First-principles data

GGA-PBEsol predicts that the band of the antisymmetric C-H stretch of CH2 bonded to two C (mixed with the antisymmetric C-H stretch of CH3 bonded to C; antisymmetric C-H stretch of CH2 bonded to C and Si; one mode per cell) at the reacting site after the step O-H* + Si(nPr)(OMe)3 → O-Si(nPr)(OMe)2* + MeOH on α-cristobalite SiO₂(101) surface with 4.9 single silanol groups per nm² (1.6 nm² surface cell) (remark: not checked against measurements; the product may have lower forms; rough, from few k-points) has an IR intensity per cell summed over both in-plane directions of 4.9 km/mol.
r2SCAN ΔSCF on r2SCAN+rVV10 geometries predicts that a W atom (bonded to 4 N, and to O of the surface) of intact adsorbed W(NtBu)2(NMe2)2 on hydroxylated monoclinic HfO₂(1̄11) surface (2.3 terminal OH/nm², 2.3 bridging OH/nm²) (adsorption density 0.57 nm⁻²) (remark: not checked against measurements; at best metastable, as a reacted form is lower; less sure for a transition metal in a compound) has a core-level W 4f7/2 binding-energy shift (relative to W bonded to 4 N in gaseous W(NtBu)2(NMe2)2) of 0.35 eV, an initial-state part of the W 4f7/2 shift (relative to W bonded to 4 N in gaseous W(NtBu)2(NMe2)2) of 1.25 eV and a final-state (screening) part of the W 4f7/2 shift (relative to W bonded to 4 N in gaseous W(NtBu)2(NMe2)2) of -0.90 eV.